Task: estimate the DFT-HSE06 result for the Cr interstitial in B20 RuSi (remark: an unsure finite-size correction; a lower state may be missing; spin-orbit coupling matters here, and is left out; less sure for a partly filled d or f shell; a charge may not be stable; this method missed its lab check).
Answer: transition level above valence band (+3/+2) 0.27 eV and transition level below conduction band (+3/+2) 0.48 eV

Task: estimate the DFT-HSE06 result for the complex formed by a Si vacancy defect and substitutional B on the Ge site in zinc-blende Si₀.₅Ge₀.₅ (F4̄3m, No. 216) (an ordered alloy, charge 0, spin 1/2, about Cs symmetry, nucleus: B with 3 Si at 2.03 Å, part of the defect, 4.38 Å from the atom with the most spin) (remark: in a test radical the isotropic part was over 25% off the all-electron value).
Answer: isotropic ¹¹B hyperfine coupling a 0.04 MHz and axial ¹¹B hyperfine coupling b (A∥ = a + 2b) 0.49 MHz